Computed values

Pt<sub>5</sub>Al(100) slab in C2/m, d<sub>slab</sub> = 5.7 Å
functional: r2SCAN
N(E) within ~0.2 eV of E<sub>F</sub>: 0.739 states/eV per atom

ferrous pseudobrookite (iron dititanate), (001) slab, d<sub>slab</sub> = 10.0 Å
functional: HLE16
E<sub>vac</sub> − E<sub>VBM</sub>: 5.9 eV

LaYCu2 in Fm-3m, (110) surface, 7.5 Å film
functional: PBEsol
specific surface energy: 1.0 J m⁻²

ZrNbN<sub>2</sub> in P6<sub>3</sub>mc, Hf<sub>Zr</sub>, 25% Hf doping
functional: PBEsol
N(E) within ~0.4 eV of E<sub>F</sub>: 0.358 states/eV per atom

Pd<sub>5</sub>Sn in R32
functional: HSE12s
N(E) within ~0.2 eV of E<sub>F</sub>: 0.372 states/eV per atom

Ba<sub>3</sub>Sc<sub>2</sub>TaO<sub>9</sub> in P-3m1, V<sub>Sc</sub><sup>0</sup>, 30 atoms per supercell
functional: WC
N(E) within ~0.4 eV of E<sub>F</sub>: 0.855 states/eV per atom

Zr<sub>3</sub>Co<sub>2</sub>Cu(110) slab in P4/mmm, d<sub>slab</sub> = 6.7 Å
functional: EAM (force field)
specific surface energy: 2.0 J m⁻²

W<sub>2</sub>P<sub>3</sub> in C2/m, V<sub>P</sub><sup>0</sup> (site 1 of 3), tungsten-rich, 30 atoms/cell
functional: HSE06
remark: doubtful: it includes the strain energy of another functional's geometry
formation energy E<sub>f</sub>: 3.0 eV